1. intermetallic TaMnRhPt (Pmmm, #47), spins parallel: PBEsol+SOC largest spin moment on one atom 2.327 μB, largest orbital moment on one atom, in size 0.034 μB
2. Cu3Au-type Pt3Sn, +1% uniaxial strain along [111]: HSE12s calculated band gap 0.00 eV
3. In8As3Sb5 (C222), -0.8% uniaxial strain along [100]: DFT (r2SCAN) density of states within about 0.4 eV of the Fermi level 0.398 states/eV per atom, uniaxial stress, positive in tension -0.567 GPa
4. zirconium germanide Zr5Ge (P-62m, #189): MACE-MPA-0 (machine-learned potential) elastic constant C44 42.67 GPa, Poisson's ratio (Hill average) 0.415, longitudinal speed of sound in a polycrystal 4.413 km/s, transverse speed of sound in a polycrystal 1.682 km/s, elastic Debye temperature 204.3 K
5. ZrTiSnSe6 (P3m1): hybrid DFT (HSE06) (remark: doubtful) calculated smallest direct gap 1.034 eV
6. intermetallic La2Pd (R-3m, #166): vdW-DF-C09 density of states within about 0.2 eV of the Fermi level 1.239 states/eV per atom, mean Fermi velocity 3.652 10⁵ m/s
7. In2Al2AsSb3 (Fmm2): DFT (r2SCAN) (remark: doubtful) electron effective mass 0.14 m_e
8. lithium barium tin oxide Li2BaSnO4 (I-42m, #121): MACE-MPA-0 (machine-learned potential) shear modulus (Hill average) 29.48 GPa, Young's modulus (Hill average) 77.10 GPa, elastic constant C11 121.8 GPa, elastic constant C12 50.28 GPa, elastic constant C13 44.52 GPa, elastic constant C33 88.30 GPa
9. LiYbO2 (lithium ytterbium oxide) (I41/amd, #141): B1WC (remark: 4f levels left out) calculated band gap 6.01 eV
10. intermetallic TiZnCd2 (P4/mmm, #123): LDA (VWN) density of states within about 0.2 eV of the Fermi level 0.897 states/eV per atom, mean Fermi velocity 3.254 10⁵ m/s
11. intermetallic NbWAl10 (P312, #149): PET-OMat-S (machine-learned potential) elastic constant C44 106.4 GPa, Poisson's ratio (Hill average) 0.176, longitudinal speed of sound in a polycrystal 6.959 km/s, transverse speed of sound in a polycrystal 4.365 km/s, elastic Debye temperature 569.9 K
12. intermetallic Ag7Bi3 (C2/m, #12): DFT (PBEsol) (remark: without LO-TO splitting) highest zone-center phonon 124 cm-1
13. niobium cobalt selenide NbCoSe2 (P-4m2, #115), +1.2% biaxial strain in the (001) plane: rVV10+SOC density of states within about 0.2 eV of the Fermi level 0.777 states/eV per atom, largest spin moment on one atom 0.730 μB, largest orbital moment on one atom, in size 0.029 μB
14. intermetallic Ti3Pb (Pm-3m, #221): r²SCAN+rVV10 reflectance at 589 nm 56.20 %, refractive index at 589 nm 3.072, extinction coefficient at 589 nm 3.387, refractive index at 193 nm 1.539, extinction coefficient at 193 nm 2.609
15. Sb2S3 (antimony trisulfide) (R-3c, #167), at 1.5 GPa: TM onset of strong absorption (10 per μm) 1.817 eV, reflectance at 589 nm 42.21 %, refractive index at 589 nm 4.498, extinction coefficient at 589 nm 0.952, refractive index at 193 nm 1.444, extinction coefficient at 193 nm 1.688 [measured: Sb2S3 (Pnma) at ambient pressure: refractive index 3.308 (at 1550 nm, crystalline state, ellipsometry)]
16. C8H6BrN3O2 (P-1), +2.4% biaxial strain in the (001) plane, other dimensions held: HSE06+D3(BJ) calculated band gap 3.91 eV
17. Mg2SnSi2O8 (C2/m, #12): G0W0+BSE refractive index at 589 nm with excitons 1.810
18. magnesium cadmium zinc telluride MgCd2ZnTe4 (R3m, #160), R3m order with 20% unlike pairs: PET-OMat-S (machine-learned potential) energy relative to the R3m order with 40% unlike pairs 1.782 meV/atom
19. Ga6AlPSb6 (Imm2, #44): DFT (PBEsol) (remark: doubtful: the gap is so narrow that the bands may be inverted) electron effective mass 0.03 m_e
20. BaCuCrF6 (C2): PBEsol+U magnetic moment 0.33 μB/atom
21. In5AlN3As3 (P3m1, #156), +3% shear strain between [0001] and [11-20]: DFT (r2SCAN) density of states within about 0.4 eV of the Fermi level 0.078 states/eV per atom, energy relative to the unstrained cell 1.599 meV/atom, shear stress 0.825 GPa
22. copper silver iridium bromide CuAgIrBr6 (R3, #146), +1.2% biaxial strain in the (0001) plane: rVV10 density of states within about 0.2 eV of the Fermi level 0.891 states/eV per atom, energy relative to the unstrained cell 1.632 meV/atom, mean in-plane stress, positive in tension 0.835 GPa
23. intermetallic ZrTaV4 (I212121, #24): DFT (PBEsol) density of states within about 0.4 eV of the Fermi level 1.460 states/eV per atom, energy relative to the Pmma order -0.778 meV/atom
24. chromium rhodium telluride CrRh2Te4 (C2/m, #12), -3% biaxial strain in the (100) plane, other dimensions held: PBEsol+DMFT largest lasting moment of a d shell in the paramagnet 2.963 μB, largest instantaneous moment of a d shell 3.279 μB